DFT results

Within r²SCAN, a Se-for-P substitution (Se_P) in SrPd3P (space group Pm, #6) (1-in-6 replacement) is found to have a substitution energy of 0.7 eV.

Within TM, neutral P on the As site (P_As) (site 2 of 3) in Ga8P5As3 (space group P1, #1) (32-atom host supercell, chemical potentials taken from the elemental phases) (remark: doubtful: it includes the strain energy of another functional's geometry) is found to have a formation energy E_f of -0.1 eV.

Within r²SCAN, La3NiIn5 (space group P31m, #157) is found to have a DOS within ~0.4 eV of E_F of 0.501 states/eV per atom.

Mg3RuRh2Sn3 (space group P-62m) was studied in PET-OMat-S (machine-learned potential), where its cell volume per atom equals 18 Å3/atom.

Ba2Zn2Al (space group C2/m) was studied in MACE-MPA-0 (machine-learned potential), where its B_0 equals 20 GPa.

A two-dimensional structure of Pt2S3Se (space group P21/m, #11) (layer number N = 1) was studied in rev-vdW-DF2, where its IP equals 6.3 eV.

Within r²SCAN, the (10-10) surface of YAlSi (space group P-62m) (12.1 Å film) is found to have a DOS within ~0.2 eV of E_F of 0.580 states/eV per atom.

MoCrAs2P2 (space group Cm) was studied in r²SCAN, where its formation enthalpy equals -0.3 eV per atom.

Within HSE06, the neutral O vacancy (V_O) in MnB2GeO6 (space group R-3, #148) (supercell size: 40 atoms) is found to have a calculated widest gap in the density of states around E_F of 4.463 eV, a calculated electronic gap between occupied and empty levels of 4.463 eV, a total spin moment per cell of 20 Bohr magnetons and a maximum local spin moment of 4.628 Bohr magnetons.

a Co2Pt4CuAl(010) slab (space group Cm, #8) (5.4 Å thick) was studied in PBEsol, where its work function Φ equals 4.9 eV.

Within r²SCAN, LaCu3Ga4 (space group P4/mmm, #123) is found to have a DOS within ~0.4 eV of E_F of 0.427 states/eV per atom.

Within r²SCAN, a neutral Rh-on-Mn antisite in HfMnIrRh (space group F-43m) (32-atom cell) is found to have a DOS within ~0.4 eV of E_F of 0.363 states/eV per atom, an electron spin polarization in an energy window around E_F of -8.31 %, a total spin moment per cell of 36.18 Bohr magnetons and a maximum local spin moment of 4.149 Bohr magnetons.

A Ru-for-Si substitution (Ru_Si) in Zr2Si (space group I4/mcm, #140) (1-in-8 replacement) was studied in PET-MAD-S 1.6 (machine-learned potential), where its substitution energy equals 1.9 eV.

The (101) surface of MgNb2Rh3 (space group P4/mmm) (11.2 Å film) was studied in vdW-DF3-opt2, where its DOS within ~0.2 eV of E_F equals 0.771 states/eV per atom.

Within r2SCAN+SOC, neutral Ta on the W site (Ta_W) in Ta2WAl (space group P4/mmm, #123) (32-atom host supercell, chemical potentials taken from the elemental phases) is found to have a formation energy E_f of 0.0 eV.

Within r2SCAN+SOC, Sc4CuAuAg6 (space group I4mm, #107) is found to have a DOS within ~0.4 eV of E_F of 0.353 states/eV per atom.

PtAu (space group P4/nmm, #129) was studied in MS-PBEl, where its DOS within ~0.4 eV of E_F equals 0.879 states/eV per atom.

Within r²SCAN, Ta3HfO8 (space group Pmmm, #47) is found to have a cell volume per atom of 12 Å3/atom.

Within HSE06, MgZnC2N4 (space group P2/m, #10) (remark: doubtful) is found to have a hole effective mass m_h* harmonically averaged over directions of 0.793 m_e.

Within PBEsol, Mn2CoPd8 (space group C2/m, #12) is found to have a density of 10.95 g/cm^3, an avg. NN distance r_NN of 2.648 angstrom, a unit-cell edge length a of 13.85 angstrom, a lattice parameter b of 3.833 angstrom, a c-axis length of 6.019 angstrom and a lattice parameter β (conventional cell) of 104.5 degrees.

Within HSE06, neutral Rh on the Au site (Rh_Au) in YRhAu2 (space group P4/mmm, #123) (32-atom host supercell, chemical potentials taken from the elemental phases) (remark: doubtful: it includes the strain energy of another functional's geometry) is found to have a formation energy E_f of -0.5 eV.

Within r²SCAN, neutral Au on the Al site (Au_Al) (site 2 of 3) in La2Au3AgAl4 (space group P-4m2, #115) (supercell size: 30 atoms) is found to have a DOS within ~0.4 eV of E_F of 0.534 states/eV per atom.

Within r²SCAN, MgCuAgZn6 (space group Cm, #8) is found to have a calculated energy gap of 0.0 eV.

Within MACE-MPA-0 (machine-learned potential), KRb2SnPbCl8 (space group P-1, #2) is found to have a cell volume per atom of 45 Å3/atom.